At the r2SCAN+rVV10 level, La2Ga4O9 (space group Pbam) shows a bulk modulus B of 122 GPa. At the r²SCAN level, Ba3In4O9 (space group R32) shows a bulk modulus B of 121 GPa. According to r²SCAN, MnIr2 (space group Cm) has a bulk modulus B of 252 GPa. At the r²SCAN level, Ta4NiAl (space group P4/nbm) shows a bulk modulus B of 203 GPa. At the r2SCAN+U level, Cs3SrCu4(SO4)8 (space group P1) shows a bulk modulus B of 38 GPa. According to r²SCAN, Sr2Sn (space group Pnma) has a bulk modulus B of 27 GPa. According to r²SCAN, ordered ZnSn0.5Ge0.5As2 (space group I-4) has a bulk modulus B of 66 GPa. At the r²SCAN level, ThCu3 (space group Cmcm) shows a bulk modulus B of 113 GPa. According to r²SCAN, LiCaAs (space group Pnma) has a bulk modulus B of 46 GPa. At the r²SCAN level, Ru2NbAl (space group Fm-3m) shows a bulk modulus B of 248 GPa. At the r²SCAN level, Ir2ZnB2 (space group I4/mmm) shows a bulk modulus B of 247 GPa. At the r²SCAN level, Mn11Ge8 (space group Pnma) shows a bulk modulus B of 81 GPa.